Simulation summary

When PtCoNi₂Al₄ [P4mm] is calculated with SCAN, the computed band gap is 0.00 eV.

We ran DFT-PBE on ordered Hf₀.₂₅Ti₀.₇₅O₂ [I4̄2m] and found that its computed band gap is 2.48 eV.